Mn3CrFe3Co4Si5 (space group R3m) was studied in DFT (PBEsol) (remark: doubtful), where its density of states within about 0.4 eV of the Fermi energy equals 0.554 states/eV per atom, its DOS spin polarization near E_F equals 75.23 %, its maximum atom-resolved spin moment equals 2.495 μB and its Mn3Cr5Fe3Si5–Mn3Fe3Co5Si5 mixing energy (R3m endmembers as reference) equals -9.666 meV per atom.

Within DFT (r2SCAN), Pt substituting for Pd (9-fold site) in Pd3Te2 (space group Cmcm) (5.56% Pt) is found to have a density of states within about 0.4 eV of the Fermi energy of 0.527 states/eV per atom.